DFT results

1. Mg2CrWO6 (space group P1): derived from the RPA on the spins' coupling (on r²SCAN+U's orbitals) lead of the best antiparallel order over parallel spins by the RPA 21 meV per magnetic atom
2. ZnNiFeScO5 (space group P3m1): r²SCAN+U density 5.09 g/cm³, energy above competing phases 98 meV/atom